Compound	Symmetry	Case	Functional	Remark	Result	expt.
cubic K2SeBr6	Fm-3m	+1% uniaxial strain along [110]	DFT (LDA)	doubtful	hole effective mass (harmonic mean over directions) 0.877 m_e	-
tetragonal GeSiO4	P-421m	at 2.5 GPa	DFT (PBE)	-	hole effective mass (harmonic mean over directions) 1.308 m_e	-
alpha-cristobalite-like CO2	-	-	DFT (PBE)	-	hole effective mass (harmonic mean over directions) 1.465 m_e	-
rhombohedral GeSi5N8	R-3m	-	DFT (r2SCAN)	doubtful	hole effective mass (harmonic mean over directions) 0.998 m_e	-
hexagonal La2O2S	P-3m1	+2.4% biaxial strain in the (10-10) plane	rSCAN	-	hole effective mass (harmonic mean over directions) 1.228 m_e	-
zinc-blende GaP	F-43m	-2% uniaxial strain along [110]	DFT (r2SCAN)	-	hole effective mass (harmonic mean over directions) 0.240 m_e; E_strain 4.060 meV/atom; uniaxial tensile stress (negative in compression) -3.155 GPa	unstrained GaP (zincblende, F-43m): hole mass = 0.5 m_e (300 K)
cubic PbZrBa2O6	Fm-3m	+1.5% biaxial strain in the (111) plane	DFT (PBE)	-	hole effective mass (harmonic mean over directions) 1.273 m_e	-
ZrGeSi2O8	P3m1	on the lattice of TiGeSi2O8	r2SCAN+rVV10	-	hole effective mass (harmonic mean over directions) 2.092 m_e	-
AlSiGeTaO8	I-4m2	-	DFT (r2SCAN)	doubtful	hole effective mass (harmonic mean over directions) 1.438 m_e	-
Mg2ZnO3	P-3m1	+2.4% biaxial strain in the (0001) plane, other dimensions held	DFT (r2SCAN)	-	hole effective mass (harmonic mean over directions) 1.134 m_e; E_strain 13.48 meV/atom; average in-plane stress (σxx + σyy)/2 (tensile > 0) 9.520 GPa	-
orthorhombic HfSeO5	Pnma	-	WC	doubtful	hole effective mass (harmonic mean over directions) 1.775 m_e	-
smithsonite (ZnCO3)	R-3c	+3% biaxial strain in the (10-10) plane, other dimensions held	mBJ	-	hole effective mass (harmonic mean over directions) 1.998 m_e	-
PtP2SnSe6	C2	-	DFT (PBE)	-	hole effective mass (harmonic mean over directions) 1.891 m_e	-
trigonal Zn5CdSe3Te3	P3m1	-	r2SCAN+rVV10	-	hole effective mass (harmonic mean over directions) 0.333 m_e	-
cubic Al4ZnMgO8	F-43m	-	WC	doubtful	hole effective mass (harmonic mean over directions) 1.042 m_e	-
trigonal HgCd5S3Se3	P3m1	-	revPBE	-	hole effective mass (harmonic mean over directions) 0.192 m_e	-
SnMoS4	P-6m2	-	r2SCAN+D3(BJ)	doubtful: the gap is so narrow that the bands may be inverted	hole effective mass (harmonic mean over directions) 0.928 m_e	-
rhombohedral SnSc2BaO6	R32	-	PBE+U+D3(BJ)-ATM	doubtful	hole effective mass (harmonic mean over directions) 1.927 m_e	-
orthorhombic Ti3ZrO8	C222	+0.8% biaxial strain in the (010) plane	PW91	doubtful	hole effective mass (harmonic mean over directions) 2.428 m_e	-
GaAl2BN4	Pmm2	-	vdW-DF-C09	-	hole effective mass (harmonic mean over directions) 2.193 m_e	-
LiBiO3	R-3c	-	DFT (LDA)	doubtful	hole effective mass (harmonic mean over directions) 2.638 m_e	-
orthorhombic AlGa2In2P5	C222	-	MS2	-	hole effective mass (harmonic mean over directions) 0.260 m_e	-
rhombohedral ZnPbSSe	R3m	on the lattice of CdZnSSe	GLLB-SC	-	hole effective mass (harmonic mean over directions) 0.478 m_e	-
In2SbCl	-	atomically thin sheet	vdW-DF-C09	doubtful	hole effective mass (harmonic mean over directions) 2.179 m_e	-